DFT results

Ca4Ti3O10 (Pbca); r2SCAN+rVV10; volume per atom: 11.6 Å3/atom
RbAu4Zn4 (I4/m); r2SCAN, from the optical spectrum; plasma frequency ωp of the free electrons: 6.13 eV
RbBa2Ta3O10 (P4/mmm); DFT-HSE06; calculated minimum direct energy gap: 3.84 eV
Ra5Ta4O15 (P-3m1), (0001) surface; DFT-r2SCAN; surface formation energy: 0.58 J/m2
Sb3AsTe6 (R3m), (10-17) facet; r2SCAN+D4; surface formation energy: 0.33 J/m2
PdSc2O4 (I4/mmm); DFT-r2SCAN; mass density: 5.45 g/cm3; E_hull (compound itself excluded from the hull): 346 meV atom⁻¹; density of states at the Fermi level: 0.24 per eV per atom
La2ThB2N4 (Immm); DFT-r2SCAN; ω_max(Γ) without LO-TO splitting: 1029 1/cm
TiMo7 (P4/mmm), (111) surface; DFT-r2SCAN; surface formation energy: 3.26 J/m2
Ba5Pa3O12 (P-62m); DFT-r2SCAN; mass density: 7.10 g/cm3; E_hull (compound itself excluded from the hull): -4 meV atom⁻¹; atomization energy per atom: 6.67 eV atom⁻¹; density of states at the Fermi level: 0.37 per eV per atom
K2Mg3SiP4 (Ibam); DFT-HSE06; calculated E_gap: 2.26 eV
barite-type barium chromate(VI); DFT-r2SCAN; magnetic moment: 0.00 μB/atom
Na2Tl4Pb3 (C2/m); DFT-r2SCAN; volume per atom: 29.0 Å3/atom
Ca3As2P (P-62m); r2SCAN+rVV10; volume per atom: 25.2 Å3/atom
BaRhSn4 (Cmcm), (112) facet; DFT-r2SCAN; work function Φ: 3.62 eV
FeSi-type rhenium monosilicide, (221) facet; DFT-r2SCAN; surface formation energy: 2.58 J/m2
Nb2Co3Ge (P6_3/mmc); DFT-r2SCAN; B0: 197 GPa
Sc3BiO (Pm-3m), (211) surface; r2SCAN+rVV10; surface formation energy: 0.87 J/m2
NpPd8 (I4/mmm); DFT-r2SCAN (remark: the magnetic order is undecided); largest local moment: 2.91 μB; magnetic polarization J: 0.00 T; abs(P(EF)): 0.00 %; energy of the lowest non-ferromagnetic order relative to the ferromagnetic state: -2 meV per magnetic atom
Tb3Cu4Sn2Ge2 (Immm); DFT-r2SCAN; mass density: 8.85 g/cm3; E_hull (compound itself excluded from the hull): -21 meV atom⁻¹; density of states at the Fermi level: 0.20 per eV per atom
Sc4HfN5 (Immm), (010) facet; DFT-r2SCAN; work function Φ: 2.29 eV
Ba2TeF2 (I4/mmm), (116) surface; r2SCAN+rVV10; surface formation energy: 0.62 J/m2
Pb2Sn2As3 (R-3m); r2SCAN, from the Fermi surface; average plasma frequency (r2SCAN): 3.81 eV
Ca5GeSi2 (I4/mcm), (112) facet; DFT-r2SCAN; surface formation energy: 0.78 J/m2
monazite-type lanthanum orthovanadate; DD-r2SCANH with spin-orbit coupling; DD-r2SCANH minimum direct gap minus fundamental gap: 0.10 eV